Computed values

We ran r²SCAN0 on tetragonal ordered Hf₀.₂₅Zr₀.₅Ti₀.₂₅O₂ in P4̄2m, tetragonal (at 5 GPa) and found that its calculated E_g^dir is 6.271 eV.